{"compound": "molybdenum", "space_group": "Im-3m", "system": "(100) cleavage through a layer of substitutional Ti on Mo sites, 2.52 Ti atoms/nm² (1 per 4 primitive surface cells), charge-neutral supercell, cleaved between atomic layers 1.58 Å apart", "method": "RPBE on rescaled r²SCAN geometries", "remark": "not checked against measurements; may be of another magnetic state", "relaxed W_sep (total for the two surfaces) [J/m2]": 5.93}
{"compound": "ruthenium metal", "space_group": "P63/mmc", "system": "(0001) cleavage through a layer of substitutional Cu on Ru sites, 7.9 Cu atoms/nm² (1 per 2 primitive surface cells), charge-neutral supercell, cleaved between atomic layers 2.13 Å apart", "method": "r²SCAN+rVV10 on r²SCAN geometries", "remark": "not checked against measurements; r2SCAN probably overstates the clean faces' magnetism", "relaxed W_sep (total for the two surfaces) [J/m2]": 5.52}